Calculated properties

| crystal | symmetry | method | ΔE<sub>f</sub> [eV atom⁻¹] |
|---|---|---|---|
| tetragonal Ba<sub>2</sub>Po<sub>5</sub>Te | P4/mmm | r²SCAN | -0.85 |
| rhombohedral MgZn<sub>2</sub>TeO<sub>6</sub> | R3 | r²SCAN | -1.74 |